compound; space group; system; method; remark; result
FeIr₂Co; Pmmn, #59; -; PBEsol; -; mean atomic volume 12.2 Å³/atom
MnCr; P4/nmm, #129; -; PBEsol+SOC; -; D(E) averaged from about 0.2 eV below to about 0.2 eV above EF 1.286 states/eV per atom
Nb2Mo5; C2/m; -3% biaxial strain in the (001) plane; HISS; -; computed band gap Eg 0.00 eV
Ag₂Al₂STe₃; P1, #1; -; HSE06; -; computed band gap Eg 2.14 eV
Ti2W3Ni; C2; at 6 GPa; HSE06; -; D(E) averaged from about 0.2 eV below to about 0.2 eV above EF 0.517 states/eV per atom
Mg₂Al₆N; Fm3̄m, #225; at the lattice parameters of Mg₂Sc₆N; rMS-RPBEl; -; D(E) averaged from about 0.2 eV below to about 0.2 eV above EF 0.365 states/eV per atom
TiGe₂; Pnma, #62; -; PBEsol; doubtful: the cells may differ in a second way, such as a distortion that only some of them made, so their differences needn't come from the stated change; "reflectivity R(λ = 589 nm) 54.91 %; index of refraction at 589 nm 4.132; absorption index k at 589 nm 3.212; index of refraction at 193 nm 1.147; absorption index k at 193 nm 3.078"
Ba₄Pd₄Li₃AgZn₄; R3m, #160; -; HSE06; -; D(E) averaged from about 0.4 eV below to about 0.4 eV above EF 0.440 states/eV per atom
In₂NP; R3m, #160; -; MS2; -; D(E) averaged from about 0.2 eV below to about 0.2 eV above EF 0.106 states/eV per atom
Ti4AuHgC2; P-6m2; -; r2SCAN; -; heat of formation -0.73 eV atom⁻¹
Ba₃Mg₃In₂Ga; P6̄2m, #189; -; HSE06; -; "C11 32.01 GPa; C12 11.93 GPa; C13 27.68 GPa; C33 33.43 GPa; C44 18.44 GPa"
Sn₄S₂OSe₃Te₂; Pm, #6; +2.4% biaxial strain parallel to (001); r2SCAN+rVV10; doubtful: two programs disagree under rev-vdW-DF2; c-axis length 12.24 angstrom
Nb3Sb; Pm-3n; -2% uniaxial strain along [001]; PET-OMat-S (machine-learned potential); -; "E_strained − E_unstrained 3.986 meV atom⁻¹; uniaxial stress σ (positive in tension) -3.763 GPa"
BaSrSi4; P6/mmm; -; PBEsol; -; mean atomic volume 23.1 Å³/atom
NiPd₃Au₃Al; Ama2, #40; -; EAM (force field); doubtful: it relaxed to a cell whose proportions differ from the given one's by over 8%; "S-wave velocity of the polycrystalline material 1.706 km/s; ΘD (elastic) 230.5 K"
Ni4CuSe8; F-43m; -; HSE06; -; computed band gap Eg 0.00 eV
MgCu₂SiSSe₃; Cm, #8; +0.8% biaxial strain parallel to (001); HSE06; -; "maximum first-shell bond length around copper 2.455 angstrom; out-of-plane strain normal to (001) -1.060 %"
CoNiCu6; P4/mmm; -; PET-OMat-S (machine-learned potential); without LO-TO splitting; highest Γ-point phonon frequency 257 1/cm
C7Cl5N; Pc; -; r2SCAN+D3(BJ); -; mean atomic volume 18.2 Å³/atom
Pb₂RuTaO₆; P4/mmm, #123; P = 10 GPa; PBEsol; -; mean atomic volume 12.2 Å³/atom
K₄CuBr₅; R3m, #160; -; HSE12; -; computed Eg^dir 3.530 eV
GaAl3P3As; R3m; on the lattice of GaAl3P3Sb; PBEsol; -; computed band gap Eg 1.29 eV
monoclinic benzene (C6H6); P21/c; +1.5% biaxial strain in the (001) plane; r2SCAN+D3(BJ)-ATM; -; conduction-band effective mass 1.43 mₑ
PrNi₅; P6/mmm, #191; +2.4% biaxial strain in (0001), no Poisson relaxation; PBEsol+SOC; doubtful: the cells may differ in a second way, such as a distortion that only some of them made, so their differences needn't come from the stated change; D(E) averaged from about 0.2 eV below to about 0.2 eV above EF 2.138 states/eV per atom